Simulation summary

| formula | symmetry | case | functional | result |
|---|---|---|---|---|
| tetragonal Ce2Sb(103) surface | I4/mmm | Ce termination above Sb and, on the other side, Sb termination above Ce | r2SCAN+rVV10 | surface energy averaged over both terminations 1.14 J/m2; average isotropic surface stress (positive = tensile) 0.8 N/m |
| defect chalcopyrite zinc gallium telluride(001) surface | I-4 | a half layer of Ga termination above 2 Te | r2SCAN+rVV10 | surface energy averaged over both terminations 0.63 J/m2; depth of empty surface states below the conduction band minimum 0.36 eV; average isotropic surface stress (positive = tensile) 1.0 N/m |
| orthorhombic yttrium scandate (YScO3) | Ibca | (101) face, ScO2 termination above O and, on the other side, YO2 termination above O | DFT (r2SCAN) | surface energy averaged over both terminations 1.32 J/m2; height of occupied surface states above the valence-band maximum (VBM) 0.25 eV; depth of empty surface states below the conduction band minimum 0.63 eV; average isotropic surface stress (positive = tensile) 0.5 N/m |
| tetragonal Mn2RuSn(001) surface | I-4m2 | MnRu termination above MnSn and, on the other side, MnSn termination above MnRu | DFT (r2SCAN) | surface energy averaged over both terminations 1.66 J/m2; average isotropic surface stress (positive = tensile) 1.7 N/m |
| tetragonal Ag2HgGeTe4(110) surface | I-4 | AgGeTe2 termination above Te and, on the other side, Te termination above AgHg | r2SCAN+rVV10 | surface energy averaged over both terminations 0.41 J/m2; average isotropic surface stress (positive = tensile) 0.8 N/m |
| C15 LaRu2(111) surface | - | Ru termination above La and, on the other side, La termination above 3 Ru | DFT (r2SCAN) | surface energy averaged over both terminations 1.35 J/m2; average isotropic surface stress (positive = tensile) 3.3 N/m |
| monoclinic Cu2ZnSiTe2S2(001) surface | C2 | a half layer of Zn termination above Te | DFT (r2SCAN) | surface energy averaged over both terminations 0.44 J/m2; average isotropic surface stress (positive = tensile) 0.5 N/m |
| tetragonal LaMgSi2(001) surface | I4_1/amd | 2 Mg termination above Si and, on the other side, Si termination above La | DFT (r2SCAN) | surface energy averaged over both terminations 1.11 J/m2; average isotropic surface stress (positive = tensile) 1.7 N/m |
| orthorhombic Mo2RhIr(001) surface | Pmm2 | Ir termination above Mo and, on the other side, Rh termination above Mo | DFT (r2SCAN) | surface energy averaged over both terminations 2.48 J/m2; average isotropic surface stress (positive = tensile) 3.1 N/m |
| tetragonal Al4C2SeS(110) surface | I-4 | Al termination above CS and, on the other side, Al termination above CSe | DFT (r2SCAN) | surface energy averaged over both terminations 1.52 J/m2; height of occupied surface states above the valence-band maximum (VBM) 0.58 eV; average isotropic surface stress (positive = tensile) 0.0 N/m |
| Ti2ZnN MAX phase(10-11) surface | - | N termination above Zn and, on the other side, Zn termination above Ti | DFT (r2SCAN) | surface energy averaged over both terminations 1.99 J/m2; average isotropic surface stress (positive = tensile) 0.4 N/m |
| Gd4MgRh | F-43m | (100) surface, ending in 2 Rh over 2 Gd and, on the other side, ending in 2 Mg over Gd and 4 Gd | DFT (r2SCAN) | surface energy averaged over both terminations 1.02 J/m2; average isotropic surface stress (positive = tensile) 0.5 N/m |
| niobium indium carbide MAX phase(0001) surface | P6_3/mmc | Nb termination above C and, on the other side, In termination above Nb | DFT (r2SCAN) | surface energy averaged over both terminations 1.91 J/m2; average isotropic surface stress (positive = tensile) 1.4 N/m |
| CaIr2P2 | P3221 | (0001) surface, ending in half a plane of Ir over P | DFT (r2SCAN) | surface energy averaged over both terminations 1.54 J/m2; average isotropic surface stress (positive = tensile) 0.7 N/m |
| cubic In8SbAs7(111) surface | F-43m | a half layer of In termination above In and, on the other side, a half layer of In termination above SbAs3 | r2SCAN+rVV10 | surface energy averaged over both terminations 0.88 J/m2; average isotropic surface stress (positive = tensile) 1.0 N/m |
| rhombohedral SrPdCuAl(10-11) surface | R3m | a half layer of Al termination above Pd and, on the other side, a half layer of Al termination above Cu | DFT (r2SCAN) | surface energy averaged over both terminations 1.17 J/m2; average isotropic surface stress (positive = tensile) 0.5 N/m |
| tetragonal Sc5Ag4Zn(100) surface | P4/mmm | Zn (out of Ag4Zn) termination above 5 Sc and, on the other side, 4 Ag (out of Ag4Zn) termination above 5 Sc | DFT (r2SCAN) | surface energy averaged over both terminations 1.51 J/m2; average isotropic surface stress (positive = tensile) 1.1 N/m |
| Y2Rh3Pt | R-3m | (10-11) surface, ending in Rh over Y and, on the other side, ending in Y over Rh2Pt | DFT (r2SCAN) | surface energy averaged over both terminations 1.94 J/m2; average isotropic surface stress (positive = tensile) 2.9 N/m |
| monoclinic CuAlTeSe(11-1) surface | Cc | Cu termination above Se and, on the other side, Te termination above Al, Te and Al | DFT (r2SCAN) | surface energy averaged over both terminations 0.44 J/m2; average isotropic surface stress (positive = tensile) 0.0 N/m |
| Zr3NiRhPdAl3 | P-6 | (11-20) surface, ending in 2 Al over NiRhPd and, on the other side, ending in Al over Zr | DFT (r2SCAN) | surface energy averaged over both terminations 1.95 J/m2; average isotropic surface stress (positive = tensile) 1.4 N/m |
| tetragonal BaMg12(100) surface | I4/mmm | a half layer of Mg termination above Mg and 4 Mg and, on the other side, a half layer of Mg termination above BaMg4 | DFT (r2SCAN) | surface energy averaged over both terminations 0.77 J/m2; average isotropic surface stress (positive = tensile) 0.3 N/m |
| Ta4AlC3 | P63/mmc | (0001) surface, ending in Ta over C and, on the other side, ending in Al over Ta | DFT (r2SCAN) | surface energy averaged over both terminations 2.56 J/m2; average isotropic surface stress (positive = tensile) 1.7 N/m |
| rhombohedral Zr2VMo3(01-12) surface | R-3m | VMo termination above Zr and, on the other side, Zr termination above 2 Mo | DFT (r2SCAN) | surface energy averaged over both terminations 2.75 J/m2; average isotropic surface stress (positive = tensile) 2.4 N/m |
| SrSn(PO4)2 | C2/c | (20-1) surface, ending in half a plane of Sr over O | DFT (r2SCAN) | surface energy averaged over both terminations 0.87 J/m2; height of occupied surface states above the valence-band maximum (VBM) 0.80 eV; depth of empty surface states below the conduction band minimum 0.94 eV; average isotropic surface stress (positive = tensile) 0.5 N/m |
| Sc2Pt2In | P4/mbm | (100) surface, ending in In over Pt and, on the other side, ending in Pt over Sc | DFT (r2SCAN) | surface energy averaged over both terminations 1.47 J/m2; average isotropic surface stress (positive = tensile) 1.4 N/m |
| rhombohedral Ca3TaO6(11-20) surface | R-3 | O termination above Ca and, on the other side, O termination above 2 Ca | DFT (r2SCAN) | surface energy averaged over both terminations 0.81 J/m2; average isotropic surface stress (positive = tensile) 0.5 N/m |
| tetragonal BaMg2InGa(101) surface | I4mm | a half layer of Ba termination above Mg | DFT (r2SCAN) | surface energy averaged over both terminations 0.81 J/m2; average isotropic surface stress (positive = tensile) 0.4 N/m |
| tetragonal ScCuAu(001) surface | I4mm | Cu termination above Sc and, on the other side, Au termination above Sc | DFT (r2SCAN) | surface energy averaged over both terminations 1.84 J/m2; average isotropic surface stress (positive = tensile) 1.0 N/m |
| rhombohedral ScTiNi2Sn2(0001) surface | R3m | Sn termination above Ni and, on the other side, Sc termination above Ni | DFT (r2SCAN) | surface energy averaged over both terminations 1.47 J/m2; average isotropic surface stress (positive = tensile) 0.0 N/m |
| hexagonal TmMgGa(10-10) surface | P-62m | Ga termination above Tm and, on the other side, Mg termination above TmMgGa | DFT (r2SCAN) | surface energy averaged over both terminations 1.42 J/m2; average isotropic surface stress (positive = tensile) 1.0 N/m |
| tetragonal Zn2SnGeN4(101) surface | I-4 | a half layer of Zn termination above N and Sn and, on the other side, a half layer of Zn termination above N and Zn | DFT (r2SCAN) | surface energy averaged over both terminations 2.25 J/m2; average isotropic surface stress (positive = tensile) 0.0 N/m |
| hexagonal LaCo6Si4(20-21) surface | P-6m2 | Si termination above Co2Si2 and, on the other side, CoSi termination above Co | DFT (r2SCAN) | surface energy averaged over both terminations 1.87 J/m2; average isotropic surface stress (positive = tensile) 1.5 N/m |